Computed values

Tl3Pb2BiSe6 (No. 12) was studied in r²SCAN+rVV10, where its CIE L* equals 71, its redness (a*) equals -4, its colour coordinate b* equals -6 and its chroma C* equals 7. ScTi2Pt9 (No. 123) was studied in r²SCAN, where its CIE L* equals 83, its redness (a*) equals -3, its colour coordinate b* equals 0.00 and its chroma C* equals 3. Within r²SCAN, Mg3Ga12Al (No. 123) is found to have a CIE L* of 96, a redness (a*) of 0.00, a colour coordinate b* of 0.00 and a chroma C* of 0.00. CaZnIn2 (No. 63) was studied in r²SCAN, where its CIE L* equals 85, its redness (a*) equals 1, its colour coordinate b* equals -1 and its chroma C* equals 1. YScZn2Sn2 (No. 194) was studied in r²SCAN, where its CIE L* equals 77, its redness (a*) equals 1, its colour coordinate b* equals 4 and its chroma C* equals 4. Within r²SCAN, ScMg3Pt3 (No. 65) is found to have a CIE L* of 80, a redness (a*) of 2, a colour coordinate b* of 12 and a chroma C* of 12. Y2RhIrSi2 (No. 26) was studied in r²SCAN, where its CIE L* equals 72, its redness (a*) equals -4, its colour coordinate b* equals 1 and its chroma C* equals 4. Ca2Zn3 (No. 63) was studied in r²SCAN, where its CIE L* equals 88, its redness (a*) equals 1, its colour coordinate b* equals 4 and its chroma C* equals 4. Within r²SCAN, Sr3Au2Ga9 (No. 71) is found to have a CIE L* of 83, a redness (a*) of -1, a colour coordinate b* of -1 and a chroma C* of 1. La2Ni4PtGe3 (No. 115) was studied in r²SCAN, where its CIE L* equals 78, its redness (a*) equals 1, its colour coordinate b* equals 12 and its chroma C* equals 12. Within r²SCAN, Mg2GaSn2 (Cmc21) is found to have a CIE L* of 92, a redness (a*) of 0.00, a colour coordinate b* of 0.00 and a chroma C* of 0.00. Li2Au2GaGe (P-6m2) was studied in r²SCAN, where its CIE L* equals 84, its redness (a*) equals 0.00, its colour coordinate b* equals 1 and its chroma C* equals 1. CaLa3Fe (No. 221) was studied in r²SCAN, where its CIE L* equals 81, its redness (a*) equals -1, its colour coordinate b* equals 3 and its chroma C* equals 4. Within r²SCAN+rVV10, Pb6S5 (No. 12) is found to have a CIE L* of 70, a redness (a*) of -3, a colour coordinate b* of -6 and a chroma C* of 6. Rh6In2Sn3B2 (No. 189) was studied in r²SCAN, where its CIE L* equals 75, its redness (a*) equals 0.00, its colour coordinate b* equals 5 and its chroma C* equals 5. Within r²SCAN, CaCuAuSi2 (I-4m2) is found to have a CIE L* of 68, a redness (a*) of 1, a colour coordinate b* of -5 and a chroma C* of 5. Within r²SCAN+rVV10, YRhBi2 (No. 139) is found to have a CIE L* of 78, a redness (a*) of 1, a colour coordinate b* of 1 and a chroma C* of 1. Within r²SCAN, MgNi3Si6 (R-3m) is found to have a CIE L* of 73, a redness (a*) of -1, a colour coordinate b* of -2 and a chroma C* of 2. copper gallium diselenide (No. 156) was studied in r²SCAN, where its CIE L* equals 61, its redness (a*) equals 1, its colour coordinate b* equals -2 and its chroma C* equals 2. Mg3Rh2In (Cmmm) was studied in r²SCAN, where its CIE L* equals 76, its redness (a*) equals -1, its colour coordinate b* equals 11 and its chroma C* equals 11. La3CoC4 (No. 12) was studied in r²SCAN, where its CIE L* equals 73, its redness (a*) equals 0.00, its colour coordinate b* equals 8 and its chroma C* equals 8. Within r²SCAN, PrMo6S8 (No. 148) is found to have a CIE L* of 72, a redness (a*) of -1, a colour coordinate b* of 2 and a chroma C* of 2. PdAg2Ga8 (C2/m) was studied in r²SCAN, where its CIE L* equals 90, its redness (a*) equals -1, its colour coordinate b* equals 1 and its chroma C* equals 1. Within r²SCAN, NbV2Au2 (No. 139) is found to have a CIE L* of 81, a redness (a*) of 0.00, a colour coordinate b* of -1 and a chroma C* of 1.